formula  space group  system  functional  result
MgHg2Be2S5  I-4m2, tetragonal  on the lattice of MgHg2Be2Se5  HSE06 hybrid DFT  average distance from each atom to its closest neighbor 2.438 Å; mean radius of the first coordination shell around the sulfur site 2.446 Å
BaIrCu2  R-3m, rhombohedral  on the lattice of BaNiCu2  r2SCAN meta-GGA  average distance from each atom to its closest neighbor 2.597 Å; avg. NN distance at the Ir site (6 neighbors) 2.439 Å
Mg4Ce2PtCu  Amm2, orthorhombic  +3.38% shear strain between [100] and [010]  DFT (PBEsol)  average distance from each atom to its closest neighbor 2.781 Å; minimum first-shell distance around Ce 2.896 Å; maximum first-shell Ce–neighbour separation r_max 3.451 Å
RePd6Au2  C2/m, monoclinic  +1% biaxial strain in the (010) plane, other dimensions held  r2SCAN meta-GGA  average distance from each atom to its closest neighbor 2.739 Å; minimum first-shell distance around Pd 2.721 Å; maximum first-shell Pd–neighbour separation r_max 2.988 Å